Computed values

At the r2SCAN level, PrZn₅ in P6/mmm (remark: 4f moments left out) shows a net spin moment of 0.00 μB/atom. According to r2SCAN, AgCuHgSiS₄ in Pc has a net spin moment of 0.00 μB/atom. At the r2SCAN level, Fe4RhSi in P4/mmm shows a net spin moment of 0.00 μB/atom. According to r2SCAN, YRuB2 in Pnma has a net spin moment of 0.00 μB/atom. At the r2SCAN level, ScPd₅Sb in P4/mmm shows a net spin moment of 0.00 μB/atom. According to r2SCANh, CuTaO3 in R-3c has a net spin moment of 0.00 μB/atom. At the optB86b-vdW level, 1T-PdSe₂ shows a net spin moment of 0.00 μB/atom. At the r2SCAN+rVV10 level, Rb2CuSb in Cmcm shows a net spin moment of 0.00 μB/atom. According to r2SCAN, Th3C2Cl in P63/mmc has a net spin moment of 0.00 μB/atom. At the r2SCAN level, Sn₅SbTe₄ in I4/mmm shows a net spin moment of 0.00 μB/atom. According to r2SCAN, AgZn2O(BO3) in P21/c has a net spin moment of 0.00 μB/atom. According to r2SCAN, LiCd₆ in P4/mmm has a net spin moment of 0.00 μB/atom. At the HSE06 level, BaTi₂Nb₂O₆ in P4/mmm shows a net spin moment of 0.00 μB/atom. At the r2SCAN+rVV10 level, AgInGeSe₄ in I-4 shows a net spin moment of 0.00 μB/atom. At the r2SCAN level, MgHgIn in P-62m shows a net spin moment of 0.00 μB/atom. At the r2SCAN level, LiZr₂Rh₃ in P4/mmm shows a net spin moment of 0.00 μB/atom. At the r2SCAN level, ordered In₀.₂₅Ga₀.₇₅Se in P6₃mc shows a net spin moment of 0.00 μB/atom. At the r2SCAN+U level, Ba2ScSbO6 in Fm-3m shows a net spin moment of 0.00 μB/atom. According to r2SCAN, Y₉In₃O₂ in P-3m1 (remark: the magnetic order is undecided) has a net spin moment of 0.23 μB/atom. At the r2SCAN level, Sc₂SnP in P6₃/mmc shows a net spin moment of 0.00 μB/atom. At the HSE06 level, AgSeCN in R3m shows a net spin moment of 0.00 μB/atom. At the r2SCAN level, Sc₄Pt₃Ga in Im-3m shows a net spin moment of 0.00 μB/atom. According to r2SCAN, La₂Ir₄ZnGe₃ in P-4m2 has a net spin moment of 0.00 μB/atom. According to r2SCAN+D4, Si₅Se₆ in R-3m has a net spin moment of 0.00 μB/atom. According to r2SCAN, Sr5Ta4O15 in P-3m1 has a net spin moment of 0.00 μB/atom. At the r2SCAN level, CdZnSi₂P₄ in I-4 shows a net spin moment of 0.00 μB/atom. At the r2SCAN level, CsNi₄Sb₂ in R-3m shows a net spin moment of 0.00 μB/atom. According to r2SCAN+rVV10, CuMg₂InS₄ in I-42m has a net spin moment of 0.00 μB/atom. At the r2SCAN+rVV10 level, Sr₄As₂O in I4/mmm shows a net spin moment of 0.00 μB/atom. According to r2SCAN0, Sr₂Hf₇O₁₆ in R-3 has a net spin moment of 0.00 μB/atom. At the r2SCAN level, cubic MgO₂ shows a net spin moment of 0.00 μB/atom. At the PBEsol level, BaZn₂O₃ in Cmc2₁ shows a net spin moment of 0.00 μB/atom.